With ωB97M-V//ωB97X-D3(BJ), we obtain for the gas-phase DI process e⁻ + IrO2(OH) → 2e⁻ + IrO2⁺ + OH (remark: not checked against measurements) a thermodynamic energy threshold E_thr at 0 K of 14.07 eV. With r2SCAN-D4//ωB97X-D3(BJ), we obtain for the gas-phase dissociative electron attachment e⁻ + SiMe3(OAc) → SiMe3 + OAc⁻ (remark: not checked against measurements) a thermodynamic energy threshold E_thr at 0 K of 1.93 eV. With ωB97M-V//ωB97X-D3(BJ), we obtain for the gas-phase ion-pair formation e⁻ + Co(EtCp) → Co⁺ + EtCp⁻ + e⁻ (remark: not checked against measurements; unsure, as CCSD(T) disagrees) a thermodynamic energy threshold E_thr at 0 K of 8.53 eV. Calculations on the loss of Cl⁻ from GaCl2I on gas-phase electron attachment to leave neutral GaClI with B2GP-PLYP-D3(BJ)//ωB97X-D3(BJ) (remark: not checked against measurements) yield a thermodynamic energy threshold E_thr at 0 K of 0.50 eV.